DFT results

crystal, system, method, remark, F–Hf bond length to the surface [Å], hydrogen-bond distance to the H of the donor O–H group [Å], height relative to the topmost heavy atom of the surface before adsorption [Å]
clean m-HfO2(-111), "F atom (bonded to Hf of the surface; accepting an H bond from O) of reacted HF (split into F (on Hf) and H (on O)), surface concentration Γ = 0.76 nm⁻²", r2SCAN+rVV10, other products may be lower, 1.97, 1.98, 0.6